Relaxed structures from a DFT study of atomic N adsorbed on Al/Co-terminated CoAl(110) precovered with 3.3 I per nm²

They can include metastable forms and reference structures, such as a clean host or a free molecule. Learned potentials proposed many of the starting structures, and made any amorphous part.

A slab (Al32Co32I3N), relaxed in rev-vdW-DF2 with the first 32 atoms held:
68
Lattice="9.8332 0 0 -3.2777 9.2708 0 0 0 22.5" pbc="T T F"
Al 0 0 6
Co 2.458 0 6
Al 4.917 0 6
Co 7.375 0 6
Co -0.819 2.318 6
Al 1.639 2.318 6
Co 4.097 2.318 6
Al 6.555 2.318 6
Al -1.639 4.635 6
Co 0.819 4.635 6
Al 3.278 4.635 6
Co 5.736 4.635 6
Co -2.458 6.953 6
Al 0 6.953 6
Co 2.458 6.953 6
Al 4.917 6.953 6
Co 0.819 1.159 8.007
Al 3.278 1.159 8.007
Co 5.736 1.159 8.007
Al 8.194 1.159 8.007
Al 0 3.477 8.007
Co 2.458 3.477 8.007
Al 4.917 3.477 8.007
Co 7.375 3.477 8.007
Co -0.819 5.794 8.007
Al 1.639 5.794 8.007
Co 4.097 5.794 8.007
Al 6.555 5.794 8.007
Al -1.639 8.112 8.007
Co 0.819 8.112 8.007
Al 3.278 8.112 8.007
Co 5.736 8.112 8.007
Co 2.427 0.006 10.027
Al 4.882 0.024 10.035
Co 7.344 0 9.988
Co -0.804 2.29 10.028
Al 1.639 2.318 10.043
Co 4.082 2.345 10.027
Al 6.556 2.318 10.02
Al -1.605 4.611 10.035
Co 0.85 4.63 10.028
Co 5.767 4.636 9.988
Al 3.311 4.683 9.981
Co -2.448 6.924 9.988
Al 0 6.953 10.02
Co 2.448 6.983 9.988
Al 4.917 6.953 10.011
Al 6.521 9.223 9.981
Co 0.678 0.958 11.996
Co 5.715 1.224 12.002
Co 7.396 3.412 12.002
Co 2.6 3.677 11.996
Al 6.64 5.735 12.035
Co -0.751 5.796 12.002
Co 4.144 5.859 11.985
Co 5.691 8.046 11.985
Co 0.751 8.11 12.002
Al 3.194 8.171 12.036
Al 8.164 1.073 12.054
Al 3.263 1.169 12.092
Al 0.015 3.466 12.091
Al 4.947 3.562 12.054
Al 1.709 5.852 12.054
Al -1.709 8.055 12.054
N 1.639 2.318 12.529
I 6.555 2.318 14.249
I 0 6.953 14.249
I 4.915 6.954 14.197

A slab (Al32Co32I3N), relaxed in rev-vdW-DF2 with the first 32 atoms held:
68
Lattice="9.8332 0 0 -3.2777 9.2708 0 0 0 22.5" pbc="T T F"
Al 0 0 6
Co 2.458 0 6
Al 4.917 0 6
Co 7.375 0 6
Co -0.819 2.318 6
Al 1.639 2.318 6
Co 4.097 2.318 6
Al 6.555 2.318 6
Al -1.639 4.635 6
Co 0.819 4.635 6
Al 3.278 4.635 6
Co 5.736 4.635 6
Co -2.458 6.953 6
Al 0 6.953 6
Co 2.458 6.953 6
Al 4.917 6.953 6
Co 0.819 1.159 8.007
Al 3.278 1.159 8.007
Co 5.736 1.159 8.007
Al 8.194 1.159 8.007
Al 0 3.477 8.007
Co 2.458 3.477 8.007
Al 4.917 3.477 8.007
Co 7.375 3.477 8.007
Co -0.819 5.794 8.007
Al 1.639 5.794 8.007
Co 4.097 5.794 8.007
Al 6.555 5.794 8.007
Al -1.639 8.112 8.007
Co 0.819 8.112 8.007
Al 3.278 8.112 8.007
Co 5.736 8.112 8.007
Co 2.428 0.005 10.027
Al 4.882 0.024 10.036
Co 7.344 0 9.988
Co -0.805 2.29 10.027
Al 1.639 2.318 10.043
Co 4.082 2.345 10.027
Al 6.555 2.318 10.02
Al -1.605 4.611 10.036
Co 0.85 4.631 10.027
Co 5.767 4.636 9.988
Al 3.311 4.683 9.98
Co -2.448 6.924 9.988
Al 0 6.953 10.02
Co 2.448 6.983 9.988
Al 4.916 6.953 10.012
Al 6.522 9.223 9.98
Co 0.676 0.959 11.992
Co 5.713 1.225 12.003
Co 7.395 3.413 12.002
Co 2.599 3.678 11.992
Al 6.638 5.736 12.035
Co -0.753 5.796 12.002
Co 4.142 5.858 11.986
Co 5.691 8.048 11.986
Co 0.75 8.111 12.003
Al 3.193 8.171 12.036
Al 8.163 1.074 12.055
Al 3.262 1.17 12.092
Al 0.015 3.466 12.09
Al 4.946 3.561 12.053
Al 1.708 5.852 12.055
Al -1.709 8.056 12.053
N 1.639 2.318 12.522
I 6.561 2.316 14.249
I 0.006 6.948 14.249
I 4.914 6.955 14.196

A slab (Al32Co32I3N), relaxed in rev-vdW-DF2 with the first 32 atoms held:
68
Lattice="9.8332 0 0 -3.2777 9.2708 0 0 0 22.5" pbc="T T F"
Al 0 0 6
Co 2.458 0 6
Al 4.917 0 6
Co 7.375 0 6
Co -0.819 2.318 6
Al 1.639 2.318 6
Co 4.097 2.318 6
Al 6.555 2.318 6
Al -1.639 4.635 6
Co 0.819 4.635 6
Al 3.278 4.635 6
Co 5.736 4.635 6
Co -2.458 6.953 6
Al 0 6.953 6
Co 2.458 6.953 6
Al 4.917 6.953 6
Co 0.819 1.159 8.007
Al 3.278 1.159 8.007
Co 5.736 1.159 8.007
Al 8.194 1.159 8.007
Al 0 3.477 8.007
Co 2.458 3.477 8.007
Al 4.917 3.477 8.007
Co 7.375 3.477 8.007
Co -0.819 5.794 8.007
Al 1.639 5.794 8.007
Co 4.097 5.794 8.007
Al 6.555 5.794 8.007
Al -1.639 8.112 8.007
Co 0.819 8.112 8.007
Al 3.278 8.112 8.007
Co 5.736 8.112 8.007
Al 0.029 0.041 9.965
Al 1.639 2.318 10.001
Co 4.107 2.299 9.996
Al 6.562 2.311 10.047
Co 8.995 2.342 9.984
Co 0.798 4.639 9.996
Al 3.256 4.606 10.014
Co 5.702 4.642 10.037
Al 8.17 4.651 10.007
Co 2.476 6.924 10.037
Al -0.008 6.957 10.047
Al 4.915 6.952 10.016
Co 7.358 6.977 10.03
Co -0.79 9.262 9.984
Al 1.661 9.253 10.007
Co 4.125 9.263 10.03
Co 0.819 1.159 11.903
Co 5.718 1.073 11.997
Al 3.226 1.184 12.046
Al 0.04 3.437 12.046
Co 2.445 3.459 11.976
Co 7.399 3.552 12.002
Co -0.895 5.748 11.996
Al 6.467 5.855 12.045
Al 3.365 8.05 12.045
Co 0.882 8.162 12.002
Co 5.889 8.328 11.99
Al 8.186 1.248 12.102
Al 4.973 3.355 12.056
Co 3.921 5.544 12.143
Al 1.505 5.808 12.058
Al -1.553 8.134 12.103
N 4.932 6.975 12.582
I 7.974 4.803 14.247
I 1.874 9.115 14.247
I 3.069 4.353 14.311

A slab (Al32Co32I3N), relaxed in rev-vdW-DF2 with the first 32 atoms held:
68
Lattice="9.8332 0 0 -3.2777 9.2708 0 0 0 22.5" pbc="T T F"
Al 0 0 6
Co 2.458 0 6
Al 4.917 0 6
Co 7.375 0 6
Co -0.819 2.318 6
Al 1.639 2.318 6
Co 4.097 2.318 6
Al 6.555 2.318 6
Al -1.639 4.635 6
Co 0.819 4.635 6
Al 3.278 4.635 6
Co 5.736 4.635 6
Co -2.458 6.953 6
Al 0 6.953 6
Co 2.458 6.953 6
Al 4.917 6.953 6
Co 0.819 1.159 8.007
Al 3.278 1.159 8.007
Co 5.736 1.159 8.007
Al 8.194 1.159 8.007
Al 0 3.477 8.007
Co 2.458 3.477 8.007
Al 4.917 3.477 8.007
Co 7.375 3.477 8.007
Co -0.819 5.794 8.007
Al 1.639 5.794 8.007
Co 4.097 5.794 8.007
Al 6.555 5.794 8.007
Al -1.639 8.112 8.007
Co 0.819 8.112 8.007
Al 3.278 8.112 8.007
Co 5.736 8.112 8.007
Co 2.425 0.006 10.037
Al 4.893 0.015 10.007
Co 7.353 0.004 9.996
Co -0.802 2.288 10.037
Al 1.638 2.316 10.017
Co 4.08 2.341 10.03
Al 6.547 2.322 10.047
Al -1.616 4.618 10.007
Co 0.847 4.627 10.03
Co 5.765 4.626 9.984
Al 3.307 4.676 9.964
Co -2.448 6.934 9.996
Al 0.006 6.947 10.047
Co 2.44 6.978 9.984
Al 4.917 6.953 10.001
Al 6.534 9.241 10.013
Co 4.097 5.794 11.903
Co 5.661 1.113 11.997
Al 3.191 1.219 12.046
Al 0.087 3.414 12.045
Co 7.438 3.526 12.002
Co 2.611 3.693 11.989
Co -0.838 5.708 11.997
Al 6.504 5.819 12.047
Al 3.319 8.072 12.046
Co 5.725 8.094 11.976
Co 0.845 8.187 12.002
Co 0.645 0.909 12.14
Al 8.061 1.172 12.057
Al 5.003 3.498 12.102
Al 1.631 5.883 12.102
Al -1.582 7.99 12.057
N 1.655 2.339 12.579
I 4.695 0.169 14.248
I -1.403 4.478 14.247
I 6.345 8.993 14.311

A slab (Al32Co32I3N), relaxed in rev-vdW-DF2 with the first 32 atoms held:
68
Lattice="9.8332 0 0 -3.2777 9.2708 0 0 0 22.5" pbc="T T F"
Al 0 0 6
Co 2.458 0 6
Al 4.917 0 6
Co 7.375 0 6
Co -0.819 2.318 6
Al 1.639 2.318 6
Co 4.097 2.318 6
Al 6.555 2.318 6
Al -1.639 4.635 6
Co 0.819 4.635 6
Al 3.278 4.635 6
Co 5.736 4.635 6
Co -2.458 6.953 6
Al 0 6.953 6
Co 2.458 6.953 6
Al 4.917 6.953 6
Co 0.819 1.159 8.007
Al 3.278 1.159 8.007
Co 5.736 1.159 8.007
Al 8.194 1.159 8.007
Al 0 3.477 8.007
Co 2.458 3.477 8.007
Al 4.917 3.477 8.007
Co 7.375 3.477 8.007
Co -0.819 5.794 8.007
Al 1.639 5.794 8.007
Co 4.097 5.794 8.007
Al 6.555 5.794 8.007
Al -1.639 8.112 8.007
Co 0.819 8.112 8.007
Al 3.278 8.112 8.007
Co 5.736 8.112 8.007
Co 2.459 0.008 9.999
Co 7.393 0.009 10.038
Al 1.642 2.324 10.014
Co 4.093 2.317 10.004
Al 6.548 2.323 10.033
Co 9.012 2.298 10.038
Al -1.636 4.634 10.001
Co 0.818 4.632 10.003
Al 3.278 4.636 10.012
Co 5.735 4.64 10.004
Al 4.912 6.948 10.014
Al -0.002 6.954 10.03
Co 2.461 6.955 10.003
Co 7.367 6.95 9.999
Al -3.269 9.265 9.981
Al 1.641 9.269 10.001
Co 0.764 1.048 12.04
Co 5.634 1.113 11.985
Al 0.065 3.442 12.035
Co 2.48 3.519 11.993
Co 7.384 3.588 11.984
Co -0.869 5.745 11.991
Al 1.565 5.846 12.038
Co 4.065 5.76 11.993
Al 3.332 8.062 12.035
Co 0.849 8.175 11.99
Co 5.822 8.2 12.04
Al 3.2 1.2 12.059
Al 4.971 3.438 12.053
Al 6.491 5.853 12.059
Al -1.537 8.04 12.051
Al 7.981 1.31 12.167
N 9.322 0.361 13.06
I -1.497 4.518 14.232
I 3.243 4.66 14.227
I 1.796 9.175 14.232

A slab (Al32Co32I3), relaxed in rev-vdW-DF2 with the first 32 atoms held:
67
Lattice="9.8332 0 0 -3.2777 9.2708 0 0 0 22.5" pbc="T T F"
Al 0 0 6
Co 2.458 0 6
Al 4.917 0 6
Co 7.375 0 6
Co -0.819 2.318 6
Al 1.639 2.318 6
Co 4.097 2.318 6
Al 6.555 2.318 6
Al -1.639 4.635 6
Co 0.819 4.635 6
Al 3.278 4.635 6
Co 5.736 4.635 6
Co -2.458 6.953 6
Al 0 6.953 6
Co 2.458 6.953 6
Al 4.917 6.953 6
Co 0.819 1.159 8.007
Al 3.278 1.159 8.007
Co 5.736 1.159 8.007
Al 8.194 1.159 8.007
Al 0 3.477 8.007
Co 2.458 3.477 8.007
Al 4.917 3.477 8.007
Co 7.375 3.477 8.007
Co -0.819 5.794 8.007
Al 1.639 5.794 8.007
Co 4.097 5.794 8.007
Al 6.555 5.794 8.007
Al -1.639 8.112 8.007
Co 0.819 8.112 8.007
Al 3.278 8.112 8.007
Co 5.736 8.112 8.007
Al 0.001 0.002 10.023
Co 7.374 0.001 10.004
Al 1.639 2.318 9.987
Co 4.105 2.312 9.995
Al 6.556 2.318 10.016
Co 9.006 2.324 9.995
Co 0.811 4.641 9.995
Al 3.276 4.634 10.023
Co 5.737 4.634 10.004
Co -2.457 6.953 10.004
Al 0 6.953 10.016
Co 2.457 6.954 10.004
Al 4.917 6.953 10.013
Co -0.811 9.265 9.995
Al 4.908 0.006 10.051
Al -1.63 4.629 10.051
Co 0.861 1.217 11.923
Co 2.417 3.418 11.923
Co 5.775 1.217 11.999
Co 7.336 3.418 12
Al 6.629 5.742 12.049
Co 4.133 5.844 11.992
Co -0.777 5.851 12
Co 0.777 8.055 11.999
Co 5.701 8.061 11.992
Al 3.204 8.164 12.049
Al 3.3 1.143 12.128
Al 8.28 1.115 12.061
Al -0.022 3.492 12.128
Al 4.832 3.52 12.061
Al 1.709 5.729 12.061
Al -1.708 8.178 12.061
I 6.555 2.318 14.246
I 0 6.953 14.246
I 4.915 6.954 14.221
